According to GW (G0W0@r²SCAN), Ba3SbI3 [Pm-3m, #221] (start: r²SCAN) has a theoretical bandgap energy of 1.97 eV.
According to HSE, SrCa2Mg6N6 [P-3m1] has a theoretical bandgap energy of 3.10 eV.
At the HSE06+D3 level, AlBiTe [R-3m, #166] shows a theoretical bandgap energy of 0.18 eV.
At the HSE level, LiSbPoO6 [P312, #149] shows a theoretical bandgap energy of 2.45 eV.